Relaxed structures from a DFT study of Ge on Se's site in Zn4SeS3 (P-43m)

They can include metastable forms and reference structures, such as a clean host or a free molecule. Learned potentials proposed many of the starting structures, and made any amorphous part.

A periodic cell (GeS18Se5Zn24, net moment 2 μB), relaxed in HSE06:
48
Lattice="-5.4591 -5.4591 5.4591 -5.4591 5.4591 5.4591 -5.4591 0 -10.9182" pbc="T T T"
Zn -6.825 1.377 -6.896
S -8.134 -2.702 -5.497
Se -5.438 -0.005 -5.48
S -8.116 2.697 -5.464
Zn -9.368 -4.084 -4.102
Zn -12.281 -1.417 -4.08
Zn -6.843 -1.372 -4.066
Zn -9.516 1.422 -4.08
S -10.872 -2.78 -2.792
S -13.571 0.022 -2.771
S -10.924 2.799 -2.81
S -8.194 0.007 -2.743
S -2.783 -0.022 -2.747
S -5.448 2.722 -2.717
Zn -6.848 -4.05 -1.385
Zn -9.519 -1.413 -1.426
Zn -4.099 -1.406 -1.395
Zn -14.819 -1.33 -1.356
Zn -12.265 1.44 -1.449
Zn -6.861 1.389 -1.393
Zn -9.513 4.05 -1.42
S -8.188 -2.722 -0.002
Se -10.91 0.005 -0.033
Se -5.468 0.004 0.029
S -8.187 2.73 -0.002
Zn -9.53 -4.05 1.381
Zn -12.277 -1.408 1.389
Zn -6.857 -1.414 1.425
Zn -1.554 -1.329 1.356
Zn -9.516 1.39 1.389
Zn -4.112 1.441 1.442
Zn -6.861 4.052 1.418
S -13.594 -0.024 2.741
S -8.182 0.009 2.738
S -10.929 2.722 2.713
S -5.506 -2.784 2.789
S -2.803 0.022 2.765
S -5.45 2.798 2.803
Zn -7.012 -4.088 4.11
Zn -9.536 -1.368 4.06
Zn -4.096 -1.419 4.072
Zn -6.859 1.423 4.075
Ge -5.456 5.43 5.449
S -8.246 -2.696 5.49
Se -10.938 0 5.476
Se -5.457 0.008 5.455
S -8.256 2.701 5.458
Zn -9.549 1.38 6.894

A periodic cell (GeS18Se5Zn24, charge -2), relaxed in HSE06:
48
Lattice="-5.4591 -5.4591 5.4591 -5.4591 5.4591 5.4591 -5.4591 0 -10.9182" pbc="T T T"
Zn -9.52 -1.405 -6.855
Zn -6.852 1.389 -6.908
Zn -9.589 4.111 -6.786
Se -5.438 0.006 -5.49
S -8.144 2.678 -5.464
S -8.156 -2.688 -5.444
Zn -9.598 -4.116 -4.134
Zn -6.84 -1.374 -4.079
Zn -9.529 1.423 -4.072
S -2.763 0.01 -2.772
S -10.902 -2.683 -2.701
S -5.459 -2.718 -2.726
S -13.621 -0.014 -2.75
S -8.181 0.011 -2.732
S -10.92 2.677 -2.687
Zn -6.853 -4.057 -1.381
Zn -9.536 -1.364 -1.392
Zn -4.015 -1.405 -1.404
Zn -12.353 1.389 -1.386
Zn -6.85 1.407 -1.408
Zn -9.516 4.049 -1.439
S -8.188 -2.697 -0.004
Se -10.93 0.008 0.033
Se -5.444 0.005 -0.037
S -8.189 2.722 -0.004
Zn -9.522 -4.055 1.378
Zn -12.362 -1.402 1.398
Zn -6.84 -1.366 1.388
Zn -9.524 1.408 1.405
Zn -4.024 1.392 1.38
Zn -6.861 4.048 1.433
S -10.919 -2.718 2.718
S -5.473 -2.682 2.696
S -8.194 0.009 2.727
S -2.758 -0.013 2.744
S -5.455 2.68 2.683
S -13.613 0.012 2.768
Zn -6.781 -4.118 4.129
Zn -9.538 -1.376 4.074
Zn -6.848 1.424 4.067
S -8.219 -2.686 5.44
Se -10.937 0.003 5.486
Se -5.46 0 5.457
S -8.23 2.68 5.46
Ge -5.458 5.454 5.457
Zn -6.788 4.115 6.785
Zn -6.856 -1.404 6.853
Zn -9.525 1.39 6.904

A periodic cell (GeS18Se5Zn24, charge -1, net moment 1 μB), relaxed in HSE06:
48
Lattice="-5.4591 -5.4591 5.4591 -5.4591 5.4591 5.4591 -5.4591 0 -10.9182" pbc="T T T"
Zn -6.869 1.425 -6.871
Zn -9.547 -1.444 -6.828
Se -5.477 -0.005 -5.488
S -8.188 2.755 -5.481
S -8.193 -2.753 -5.438
Zn -12.277 -1.438 -4.095
Zn -6.875 -1.398 -4.08
Zn -9.528 1.445 -4.082
Zn -9.5 -4.204 -4.004
S -13.549 0.027 -2.808
S -2.813 -0.034 -2.819
S -10.932 2.766 -2.755
S -10.891 -2.731 -2.722
S -5.471 -2.725 -2.734
S -8.195 0.017 -2.747
Zn -6.828 -4.044 -1.354
Zn -9.527 -1.376 -1.41
Zn -4.061 -1.409 -1.403
Zn -12.307 1.433 -1.412
Zn -6.855 1.394 -1.41
Zn -9.523 4.043 -1.41
S -8.187 -2.7 0.002
Ge -16.339 0.009 -0.008
Se -10.92 0.014 0.002
Se -5.463 -0.004 -0.005
S -8.189 2.711 -0.005
Zn -9.553 -4.043 1.353
Zn -12.326 -1.402 1.39
Zn -6.842 -1.396 1.427
Zn -1.449 -1.223 1.406
Zn -9.521 1.398 1.408
Zn -4.071 1.417 1.397
Zn -6.854 4.043 1.4
S -5.486 -2.761 2.746
S -10.912 -2.721 2.728
S -8.182 0.014 2.744
S -5.452 2.739 2.722
S -13.564 -0.031 2.817
S -2.817 0.03 2.8
Zn -6.914 -4.228 4.047
Zn -9.509 -1.397 4.073
Zn -6.847 1.436 4.074
S -8.187 -2.749 5.438
Se -10.898 0 5.486
Se -5.454 0.01 5.453
S -8.191 2.756 5.469
Zn -9.501 1.42 6.877
Zn -9.492 -1.248 9.469

A periodic cell (GeS18Se5Zn24, charge +4), relaxed in DD-RSH-CAM with forces of up to 0.13 eV/Å left:
48
Lattice="-5.4591 -5.4591 5.4591 -5.4591 5.4591 5.4591 -5.4591 0 -10.9182" pbc="T T T"
Zn -9.59 -1.515 -6.751
Zn -6.876 1.374 -6.673
S -8.088 -2.733 -5.524
Se -10.859 0.045 -5.509
Se -5.408 -0.031 -5.488
S -8.207 2.771 -5.425
Zn -6.745 -1.414 -4.063
Zn -9.489 1.378 -4.052
Zn -9.068 -3.827 -3.816
S -11.056 -2.934 -2.935
S -2.737 -0.068 -2.774
S -8.132 -0.028 -2.808
S -5.419 2.67 -2.764
S -13.629 0.047 -2.708
S -10.842 2.729 -2.734
Zn -4.089 -1.416 -1.434
Zn -12.191 1.356 -1.403
Zn -6.85 1.405 -1.447
Zn -9.456 4.052 -1.383
Zn -9.177 -1.208 -1.179
Se -5.481 -0.03 -0.064
S -8.102 -2.828 -0.009
Se -10.874 -0.055 -0.017
S -8.169 2.685 -0.034
Ge -1.12 1.013 1.028
Zn -6.878 4.032 1.327
Zn -9.511 -4.091 1.355
Zn -12.237 -1.43 1.391
Zn -6.813 -1.422 1.354
Zn -9.48 1.383 1.375
Zn -4.307 1.398 1.392
S -2.684 0.074 2.635
S -5.376 -2.748 2.691
S -13.567 -0.062 2.735
S -8.121 -0.032 2.686
S -10.878 2.676 2.707
S -5.512 2.782 2.769
Zn -7.087 -3.853 3.658
Zn -9.609 -1.299 3.865
Zn -6.871 1.37 4.037
Zn -12.2 1.338 4.063
S -8.203 2.708 5.401
S -8.098 -2.844 5.548
Se -10.855 -0.085 5.467
Zn -6.838 -1.216 6.818
Zn -9.501 1.345 6.789
Zn -7.066 3.686 7.061
Zn -9.297 -1.596 9.298

A periodic cell (GeS18Se5Zn24, charge +3, net moment 1 μB), relaxed in DD-RSH-CAM with forces of up to 0.13 eV/Å left:
48
Lattice="-5.4591 -5.4591 5.4591 -5.4591 5.4591 5.4591 -5.4591 0 -10.9182" pbc="T T T"
Zn -7.013 -1.399 -9.355
Zn -9.618 -1.486 -6.73
Zn -6.956 1.297 -6.726
S -8.076 -2.708 -5.501
Se -5.419 -0.025 -5.486
S -8.227 2.75 -5.423
Ge -11.656 -4.434 -4.667
Zn -9.557 1.389 -4.051
Zn -6.75 -1.399 -4.046
Zn -12.327 -1.327 -4.014
Zn -9.054 -3.881 -3.871
S -11.02 -2.997 -2.864
S -2.733 -0.08 -2.791
S -8.162 -0.013 -2.806
S -5.425 2.672 -2.776
S -10.909 2.788 -2.779
S -13.661 0.028 -2.689
Zn -4.071 -1.431 -1.409
Zn -12.221 1.406 -1.437
Zn -6.863 1.399 -1.444
Zn -9.503 4.033 -1.403
Zn -9.276 -1.289 -1.28
Se -10.889 -0.044 -0.055
Se -5.461 0.002 -0.074
S -8.12 -2.805 -0.023
S -8.172 2.702 -0.045
Zn -9.503 -4.095 1.342
Zn -6.817 -1.391 1.321
Zn -6.855 4.019 1.322
Zn -12.254 -1.433 1.36
Zn -9.484 1.385 1.354
Zn -4.197 1.284 1.483
S -5.39 -2.716 2.647
S -8.112 0.001 2.684
S -10.873 2.672 2.717
S -5.506 2.741 2.747
S -13.555 -0.079 2.754
S -2.888 -0.04 2.885
Zn -7.037 -3.873 3.615
Zn -9.662 -1.232 3.795
Zn -3.879 3.854 3.858
Zn -12.203 1.342 4.079
Zn -6.868 1.395 4.095
Se -10.819 -0.06 5.492
Se -5.499 -0.007 5.496
S -8.135 2.796 5.453
S -7.986 -3.031 5.61
Zn -9.439 1.412 6.793

A periodic cell (GeS18Se5Zn24, charge +2, net moment 2 μB), relaxed in DD-RSH-CAM:
48
Lattice="-5.4591 -5.4591 5.4591 -5.4591 5.4591 5.4591 -5.4591 0 -10.9182" pbc="T T T"
Zn -6.924 1.294 -6.868
S -8.044 -2.664 -5.546
Se -5.406 0.037 -5.516
S -8.17 2.725 -5.472
Ge -11.261 -4.833 -4.828
Zn -6.736 -1.357 -4.083
Zn -9.53 1.392 -4.092
Zn -8.974 -3.988 -3.993
S -11.087 -3.154 -3.164
S -8.14 0.016 -2.809
S -5.429 2.702 -2.752
S -10.866 2.768 -2.775
S -13.631 0.018 -2.71
S -2.734 -0.024 -2.714
Zn -14.8 -1.566 -1.574
Zn -12.216 1.403 -1.46
Zn -4.072 -1.399 -1.381
Zn -6.836 1.418 -1.416
Zn -9.484 4.055 -1.395
Zn -9.202 -1.199 -1.217
S -8.137 -2.778 0.008
Se -10.894 -0.03 -0.049
Se -5.496 -0.019 -0.008
S -8.178 2.714 -0.014
Zn -9.501 -4.075 1.403
Zn -12.238 -1.454 1.367
Zn -6.837 -1.414 1.431
Zn -9.496 1.392 1.387
Zn -4.178 1.399 1.408
Zn -6.883 4.07 1.379
Zn -1.555 -1.483 1.547
S -8.178 -0.002 2.72
S -10.884 2.724 2.71
S -5.472 -2.779 2.761
S -13.494 -0.077 2.777
S -2.888 -0.026 2.769
S -5.522 2.768 2.786
Zn -7.039 -3.943 3.982
Zn -9.576 -1.345 4.004
Zn -4.151 -1.448 4.121
Zn -12.213 1.405 4.083
Zn -6.889 1.376 4.092
S -8.342 -2.705 5.453
Se -10.899 -0.007 5.498
Se -5.492 -0.013 5.491
S -8.191 2.741 5.475
Zn -6.951 -1.399 6.777
Zn -9.524 1.398 6.861

A periodic cell (GeS18Se5Zn24, charge +1, net moment 3 μB), relaxed in DD-RSH-CAM:
48
Lattice="-5.4591 -5.4591 5.4591 -5.4591 5.4591 5.4591 -5.4591 0 -10.9182" pbc="T T T"
Zn -6.842 1.396 -6.844
S -8.177 -2.717 -5.485
Se -5.458 -0.001 -5.461
S -8.18 2.729 -5.441
Zn -12.304 -1.382 -4.072
Zn -6.844 -1.39 -4.053
Zn -9.512 1.382 -4.06
Zn -9.399 -3.944 -3.951
S -10.929 -2.718 -2.726
S -8.184 -0.004 -2.735
S -2.74 -0.014 -2.738
S -10.895 2.733 -2.732
S -5.459 2.724 -2.728
Zn -6.846 -4.051 -1.394
Zn -9.503 -1.387 -1.39
Zn -4.09 -1.391 -1.401
Zn -12.293 1.395 -1.393
Zn -6.862 1.401 -1.402
Zn -9.511 4.065 -1.381
S -8.188 -2.737 -0.002
Se -10.908 0.004 -0.004
Se -5.47 0.003 0
S -8.189 2.727 -0.002
Zn -9.531 -4.051 1.389
Zn -12.287 -1.392 1.398
Zn -6.874 -1.388 1.387
Zn -9.515 1.401 1.399
Zn -4.083 1.395 1.388
Zn -6.866 4.065 1.377
Zn -1.514 -1.509 1.51
S -5.447 -2.719 2.722
S -13.636 -0.015 2.732
S -8.191 -0.005 2.731
S -2.735 0.027 2.736
S -10.917 2.725 2.724
S -5.48 2.731 2.726
Zn -6.978 -3.945 3.947
Zn -9.534 -1.39 4.049
Zn -4.071 -1.383 4.067
Zn -6.865 1.383 4.055
S -8.195 2.73 5.437
Ge -5.459 -5.454 5.457
S -8.199 -2.715 5.479
Se -10.919 -0.001 5.457
Se -5.458 0.01 5.455
Zn -9.535 1.397 6.839
S -8.182 0.028 8.177
Zn -9.402 -1.509 9.403

A periodic cell (GeS18Se5Zn24, net moment 2 μB), relaxed in DD-RSH-CAM:
48
Lattice="-5.4591 -5.4591 5.4591 -5.4591 5.4591 5.4591 -5.4591 0 -10.9182" pbc="T T T"
Zn -6.821 1.375 -6.899
S -8.128 -2.696 -5.5
Se -5.436 -0.005 -5.48
S -8.11 2.688 -5.46
Zn -9.351 -4.08 -4.099
Zn -12.276 -1.42 -4.082
Zn -6.842 -1.368 -4.064
Zn -9.518 1.421 -4.078
S -10.865 -2.786 -2.797
S -13.563 0.026 -2.779
S -2.788 -0.025 -2.754
S -10.928 2.807 -2.817
S -8.196 0.008 -2.741
S -5.448 2.721 -2.716
Zn -12.26 1.443 -1.451
Zn -6.847 -4.048 -1.382
Zn -9.521 -1.413 -1.427
Zn -4.101 -1.406 -1.396
Zn -14.799 -1.337 -1.363
Zn -6.86 1.388 -1.392
Zn -9.515 4.048 -1.419
S -8.188 -2.718 -0.002
Se -10.911 0.006 -0.034
Se -5.467 0.004 0.03
S -8.187 2.728 -0.002
Zn -9.531 -4.048 1.378
Zn -12.276 -1.408 1.389
Zn -6.855 -1.415 1.426
Zn -1.573 -1.335 1.362
Zn -9.517 1.389 1.388
Zn -4.117 1.444 1.444
Zn -6.86 4.05 1.417
S -13.589 -0.027 2.748
S -8.18 0.01 2.736
S -10.929 2.721 2.712
S -5.513 -2.79 2.794
S -2.812 0.026 2.772
S -5.446 2.805 2.811
Zn -7.03 -4.084 4.107
Zn -9.538 -1.365 4.058
Zn -4.101 -1.422 4.073
Zn -6.858 1.423 4.073
Ge -5.456 5.429 5.449
S -8.254 -2.689 5.494
Se -10.94 -0.001 5.476
Se -5.457 0.01 5.455
S -8.262 2.694 5.455
Zn -9.554 1.378 6.895

A periodic cell (GeS18Se5Zn24, charge -2), relaxed in DD-RSH-CAM:
48
Lattice="-5.4591 -5.4591 5.4591 -5.4591 5.4591 5.4591 -5.4591 0 -10.9182" pbc="T T T"
Zn -6.847 1.382 -6.917
Zn -9.525 -1.413 -6.85
Zn -9.582 4.1 -6.794
Se -5.435 0.006 -5.492
S -8.138 2.671 -5.471
S -8.152 -2.684 -5.437
Zn -9.591 -4.11 -4.126
Zn -6.835 -1.368 -4.075
Zn -9.531 1.426 -4.075
S -13.616 -0.024 -2.753
S -2.767 0.015 -2.777
S -10.896 -2.679 -2.697
S -5.455 -2.715 -2.723
S -8.181 0.016 -2.734
S -10.927 2.67 -2.681
Zn -6.85 -4.052 -1.378
Zn -9.533 -1.358 -1.389
Zn -4.01 -1.404 -1.401
Zn -12.361 1.383 -1.38
Zn -6.851 1.41 -1.408
Zn -9.518 4.05 -1.442
S -8.188 -2.694 -0.004
Se -10.931 0.009 0.037
Se -5.443 0.006 -0.042
S -8.189 2.727 -0.004
Zn -9.525 -4.05 1.375
Zn -12.367 -1.4 1.396
Zn -6.843 -1.359 1.385
Zn -9.523 1.411 1.405
Zn -4.017 1.386 1.374
Zn -6.86 4.048 1.437
S -10.922 -2.714 2.716
S -5.48 -2.678 2.693
S -8.194 0.014 2.729
S -2.763 -0.023 2.748
S -5.449 2.673 2.677
S -13.61 0.017 2.772
Zn -6.789 -4.112 4.122
Zn -9.543 -1.37 4.07
Zn -6.846 1.427 4.069
S -8.223 -2.682 5.432
Se -10.94 0.004 5.488
Se -5.46 0 5.457
S -8.236 2.672 5.467
Ge -5.458 5.452 5.457
Zn -6.851 -1.413 6.847
Zn -6.795 4.103 6.792
Zn -9.53 1.384 6.913

A periodic cell (GeS18Se5Zn24, charge -1, net moment 1 μB), relaxed in DD-RSH-CAM with forces of up to 0.14 eV/Å left:
48
Lattice="-5.4591 -5.4591 5.4591 -5.4591 5.4591 5.4591 -5.4591 0 -10.9182" pbc="T T T"
Zn -6.868 1.423 -6.875
Zn -9.552 -1.452 -6.822
Se -5.477 -0.006 -5.491
S -8.189 2.752 -5.486
S -8.194 -2.755 -5.431
Zn -12.272 -1.445 -4.101
Zn -6.874 -1.395 -4.078
Zn -9.53 1.446 -4.083
Zn -9.486 -4.201 -3.989
S -13.537 0.028 -2.818
S -2.824 -0.037 -2.831
S -10.939 2.766 -2.759
S -10.885 -2.729 -2.72
S -5.47 -2.723 -2.735
S -8.195 0.021 -2.749
Zn -9.525 -1.371 -1.409
Zn -4.059 -1.411 -1.401
Zn -12.309 1.433 -1.41
Zn -6.855 1.395 -1.409
Zn -9.526 4.04 -1.412
Zn -6.823 -4.039 -1.349
S -8.187 -2.694 0.003
Ge -16.334 0.009 -0.009
Se -10.921 0.015 0.004
Se -5.462 -0.005 -0.007
S -8.189 2.712 -0.005
Zn -9.558 -4.038 1.347
Zn -12.327 -1.403 1.387
Zn -6.842 -1.393 1.428
Zn -1.46 -1.224 1.415
Zn -9.521 1.398 1.408
Zn -4.069 1.415 1.394
Zn -6.852 4.041 1.401
S -5.494 -2.764 2.749
S -10.914 -2.719 2.728
S -8.182 0.017 2.744
S -5.449 2.735 2.723
S -13.553 -0.035 2.829
S -2.829 0.03 2.81
Zn -6.927 -4.229 4.036
Zn -9.51 -1.394 4.071
Zn -6.847 1.437 4.076
S -8.187 -2.749 5.432
Se -10.897 0 5.489
Se -5.453 0.011 5.453
S -8.191 2.753 5.475
Zn -9.503 1.42 6.881
Zn -9.479 -1.254 9.454

A periodic cell (GeS18Se5Zn24, charge +4), relaxed in r2SCAN with forces of up to 0.16 eV/Å left:
48
Lattice="-5.4591 -5.4591 5.4591 -5.4591 5.4591 5.4591 -5.4591 0 -10.9182" pbc="T T T"
Zn -9.629 -1.552 -6.724
Zn -6.874 1.371 -6.679
S -8.091 -2.74 -5.515
Se -10.88 0.035 -5.495
Se -5.423 -0.032 -5.479
S -8.195 2.756 -5.426
Zn -6.755 -1.418 -4.051
Zn -9.495 1.376 -4.051
Zn -9.064 -3.825 -3.815
S -11.027 -2.925 -2.915
S -2.742 -0.056 -2.782
S -8.127 -0.011 -2.794
S -5.433 2.674 -2.774
S -13.623 0.032 -2.726
S -10.859 2.72 -2.729
Zn -14.717 -1.636 -1.653
Zn -4.078 -1.416 -1.433
Zn -12.202 1.344 -1.399
Zn -6.845 1.412 -1.431
Zn -9.468 4.065 -1.392
Zn -9.157 -1.193 -1.17
Se -5.461 -0.022 -0.058
S -8.1 -2.812 -0.004
Se -10.857 -0.054 -0.017
S -8.174 2.707 -0.04
Ge -1.097 0.982 1.008
Zn -9.514 -4.079 1.349
Zn -6.81 -1.412 1.348
Zn -6.878 4.031 1.333
Zn -12.239 -1.417 1.391
Zn -9.466 1.387 1.372
Zn -4.283 1.397 1.391
S -5.399 -2.758 2.684
S -13.564 -0.047 2.737
S -8.121 -0.032 2.684
S -2.704 0.046 2.67
S -10.861 2.684 2.702
S -5.5 2.764 2.76
Zn -7.1 -3.851 3.652
Zn -9.638 -1.273 3.83
Zn -6.875 1.367 4.04
Zn -12.2 1.362 4.054
S -8.198 2.704 5.412
S -8.107 -2.824 5.524
Se -10.868 -0.072 5.46
Zn -6.829 -1.238 6.827
Zn -9.501 1.349 6.792
Zn -7.074 3.683 7.069

A periodic cell (GeS18Se5Zn24, charge -1, atomic moments summing to 0.6 μB), relaxed in r2SCAN:
48
Lattice="-5.4591 -5.4591 5.4591 -5.4591 5.4591 5.4591 -5.4591 0 -10.9182" pbc="T T T"
S -8.147 -0.016 -8.195
Zn -9.482 -1.381 -6.86
Zn -6.875 1.404 -6.85
Se -10.914 -0.003 -5.459
Se -5.451 -0.005 -5.467
S -8.218 2.72 -5.463
S -8.207 -2.731 -5.429
Zn -6.853 -1.411 -4.069
Zn -9.512 1.392 -4.051
Zn -9.693 -4.027 -4.041
Zn -12.143 4.029 -4.033
S -5.446 -2.723 -2.723
S -10.956 -2.65 -2.651
S -8.174 -0.009 -2.72
S -2.697 0.021 -2.733
S -10.904 2.631 -2.642
Zn -6.864 -4.057 -1.403
Zn -9.52 -1.36 -1.369
Zn -3.993 -1.406 -1.4
Zn -12.371 1.353 -1.352
Zn -6.853 1.41 -1.406
Zn -9.513 4.048 -1.41
S -8.183 -2.71 0
Se -10.931 -0.005 0.045
Se -5.44 -0.006 -0.039
S -8.188 2.723 0.003
Zn -9.507 -4.059 1.403
Zn -12.378 -1.398 1.404
Zn -6.853 -1.363 1.378
Zn -9.522 1.406 1.408
Zn -3.998 1.356 1.358
Zn -6.861 4.05 1.412
S -5.464 2.638 2.647
S -10.929 -2.722 2.718
S -5.411 -2.645 2.656
S -13.673 0.024 2.739
S -8.198 -0.007 2.726
Zn -6.679 -4.021 4.044
Zn -4.222 4.033 4.038
Zn -9.524 -1.411 4.071
Zn -6.856 1.395 4.054
S -8.161 -2.726 5.435
Se -10.925 0.004 5.468
S -8.149 2.719 5.469
Ge -5.457 5.452 5.458
Zn -6.882 -1.383 6.869
Zn -9.496 1.403 6.855
S -8.219 -0.016 8.197
